Computed values

Formula	Space group	Case	Functional	Remark	Result
Rb2ReBr6	Fm-3m	(111) surface, 12.1 Å film	LDA	not the ground state	maximum atom-resolved spin moment 2.094 Bohr magnetons
tetragonal ScW(101) slab	P4/nmm, no. 129	t_film = 11.8 Å	r²SCAN	-	electron work function 3.9 eV
orthorhombic Pb2SnS3(001) slab	Immm, no. 71	t_film = 6.2 Å	PET-MAD-S 1.6 (machine-learned potential)	-	surface energy γ 0.6 J m-2
tetragonal Re2WNi12	I4/m, no. 87	-	MACE-MPA-0 (machine-learned potential)	-	isotropic shear modulus μ (Hill approximation) 114.8 GPa; isotropic Young's modulus in the Voigt–Reuss–Hill (VRH) scheme 298.1 GPa; C11 358.0 GPa; C12 174.0 GPa; C13 199.2 GPa; C33 358.2 GPa
orthorhombic Mg2Ag3In	Cmmm, no. 65	-	PET-OMat-S (machine-learned potential)	-	average volume per atom 19 A^3/atom
CaLaSe2	I41/amd	(001) surface, 14.8 Å film	HISS	doubtful: the k-mesh, or the interpolation on it, may be too coarse	DOS within ~0.2 eV of EF 0.255 states/eV per atom
tetragonal ThPd2Ge2	I4/mmm, no. 139	-	r²SCAN	-	unit-cell parameter a 4.318 Å; c lattice constant 10.16 Å; crystallographic density Dx 10.35 g cm⁻³; mean NN distance 2.653 Å; shortest interatomic distance 2.461 Å
AuInSn	F-43m	neutral In-on-Au antisite, 24-atom cell, from the pure elements	GGA-PBEsol	-	defect formation enthalpy ΔHf 1.1 eV
hexagonal Sc5Si3	P6_3/mcm, no. 193	Pb on the Si site (Pb_Si), 1-in-12 replacement	rMS-RPBEl	-	DOS within ~0.4 eV of EF 0.619 states/eV per atom
Ba2CuZn	R3m	(11-20) surface, 4.5 Å film	GGA-PBEsol	-	DOS within ~0.2 eV of EF 0.953 states/eV per atom
monoclinic Lu2Sc4Zn5Si	C2/m, no. 12	-	r²SCAN	-	ΔEf -0.4 eV per atom
HfWO4	-	(100) film, about 10 Å thick ({110} on the underlying tetragonal axes), with Se for the outermost O	GGA-PBEsol	-	electron work function 5.2 eV